Calculated properties

* epsilon-iron: PBE (remark: doubtful) theoretical density 9.123 g/cm³, mean nearest-neighbour distance 2.406 Å, cell length a 2.457 Å, unit-cell edge length c 3.887 Å, average distance from the Fe site to its 12 nearest neighbors 2.432 Å; vs experiment: Fe (α (bcc), Im-3m): density 7.86 g/cm³
* C2TaTi (R-3m): PBEsol theoretical density 10.02 g/cm³, mean nearest-neighbour distance 2.182 Å, cell length a 3.098 Å, unit-cell edge length c 15.13 Å, average distance from the Ti site to its 6 nearest neighbors 2.175 Å
* GaInS6Sc2 (R3): PBE theoretical density 3.677 g/cm³, mean nearest-neighbour distance 2.517 Å, cell length a 6.466 Å, unit-cell edge length c 17.47 Å, average distance from the S site to its 4 nearest neighbors 2.588 Å
* O8P2Pb2Sr (R-3m): PBEsol theoretical density 6.702 g/cm³, mean nearest-neighbour distance 1.754 Å, cell length a 5.426 Å, unit-cell edge length c 20.17 Å, average distance from the Pb site to its 10 nearest neighbors 2.749 Å
* Al7P3Sb4 (Imm2): PBE theoretical density 3.526 g/cm³, mean nearest-neighbour distance 2.536 Å, cell length a 4.187 Å, lattice parameter b 4.187 Å, unit-cell edge length c 41.30 Å, average distance from the Al site to its 4 nearest neighbors 2.565 Å
* TaMo3 (Cmmm): PBE theoretical density 11.90 g/cm³, mean nearest-neighbour distance 2.730 Å, cell length a 3.196 Å, lattice parameter b 4.559 Å, unit-cell edge length c 8.980 Å, average distance from the Ta site to its 8 nearest neighbors 2.792 Å
* NaAg3Al (P6/mmm): r2SCAN theoretical density 6.442 g/cm³, mean nearest-neighbour distance 2.770 Å, cell length a 5.634 Å, unit-cell edge length c 7.006 Å, average distance from the Ag site to its 2 nearest neighbors 2.663 Å
* Ga2GeS4 (R-3m): rev-vdW-DF2 theoretical density 4.206 g/cm³, mean nearest-neighbour distance 2.479 Å, cell length a 3.620 Å, unit-cell edge length c 35.51 Å, average distance from the S site to its first coordination shell 2.564 Å
* VSi (Cmmm): PBE theoretical density 5.047 g/cm³, mean nearest-neighbour distance 2.482 Å, cell length a 3.274 Å, lattice parameter b 4.256 Å, unit-cell edge length c 3.733 Å, average distance from the V site to its 12 nearest neighbors 2.666 Å
* Co3Fe4Pt (Cmmm): PBE theoretical density 10.08 g/cm³, mean nearest-neighbour distance 2.483 Å, cell length a 5.879 Å, lattice parameter b 11.62 Å, unit-cell edge length c 2.871 Å, average distance from the Pt site to its 14 nearest neighbors 2.734 Å
* gallium oxide (Ga2O3) (R-3): PBEsol theoretical density 6.118 g/cm³, mean nearest-neighbour distance 1.919 Å, cell length a 5.035 Å, unit-cell edge length c 13.90 Å, average distance from the Ga site to its 6 nearest neighbors 2.012 Å; vs experiment: Ga2O3 (corundum, R-3c): density 6.44 g/cm³ (calculated from unit cell)
* O4RuV (Cmmm): PBE theoretical density 5.835 g/cm³, mean nearest-neighbour distance 1.923 Å, cell length a 6.574 Å, lattice parameter b 6.668 Å, unit-cell edge length c 2.804 Å, average distance from the Ru site to its 6 nearest neighbors 1.995 Å
* ordered Sc0.5Ga0.5N (C2/m): LDA theoretical density 5.847 g/cm³, mean nearest-neighbour distance 2.116 Å, cell length a 10.13 Å, lattice parameter b 3.062 Å, unit-cell edge length c 5.288 Å, β angle of the conventional unit cell 98.82 degrees
* NbReS8V2 (P3m1): PBE+D3(BJ) theoretical density 5.171 g/cm³, mean nearest-neighbour distance 2.384 Å, cell length a 3.195 Å, unit-cell edge length c 23.15 Å, average distance from the V site to its 6 nearest neighbors 2.354 Å
* ordered Ti0.5Zr0.5O2 (I4_1/a): PBEsol theoretical density 5.288 g/cm³, mean nearest-neighbour distance 1.895 Å, cell length a 4.949 Å, unit-cell edge length c 10.41 Å, minimum pair distance r_min around Ti sites 1.846 Å; vs experiment: Ti0.5Zr0.5O2 (orthorhombic, Pbcn): density 5.15 g/cm³ (theoretical density from unit cell)
* Ge3P4 (P6_3/m): PBEsol theoretical density 3.519 g/cm³, mean nearest-neighbour distance 2.340 Å, cell length a 9.871 Å, unit-cell edge length c 3.823 Å, average distance from the P site to its 3 nearest neighbors 2.356 Å